1. bare Ru(0001) versus 4H-SiC(0001), with one OH on each top Si atom, initial uptake of bis(ethylcyclopentadienyl)ruthenium after the inhibitor aniline (100 Pa; a full layer wherever it stays), p$_{precursor}$ = 10 Pa: transition-state theory on optB88-vdW//r2SCAN+rVV10 (no better than guessing on published processes) (remark: r2SCAN+rVV10 missed its lab check on sticking probabilities; first steps on ideal surfaces, not a film's selectivity; this approach missed its lab check on selectivity; uptake on Ru(0001) may be too high; uptake on hydroxylated SiC may be too high) log10 of the uptake rate on Ru(0001) over that on hydroxylated SiC at 150 °C 26.8, log10 of the uptake rate on Ru(0001) over that on hydroxylated SiC at 250 °C 22.9, log10 of the uptake rate on Ru(0001) over that on hydroxylated SiC at 350 °C 20.1